DFT results

r²SCAN predicts that amorphous InGaZnO4 (cooled at 3 K/ps) (remark: a learned potential made the glass) has a share of In atoms that are 4-coordinate of 3 %, a share of In atoms that are 5-coordinate of 41 %, a share of In atoms that are 6-coordinate of 54 % and a share of In atoms that are 7-coordinate of 2 %.
r²SCAN gives amorphous In2O3 (remark: a learned potential made the glass) a share of In atoms that are 4-coordinate of 4 %, a share of In atoms that are 5-coordinate of 44 %, a share of In atoms that are 6-coordinate of 52 % and a share of In atoms that are 7-coordinate of 1 %.
r²SCAN gives amorphous oxide of indium, gallium and zinc, metal atomic ratio 2:2:1 (remark: a learned potential made the glass) a share of In atoms that are 4-coordinate of 4 %, a share of In atoms that are 5-coordinate of 44 %, a share of In atoms that are 6-coordinate of 51 % and a share of In atoms that are 7-coordinate of 0 %.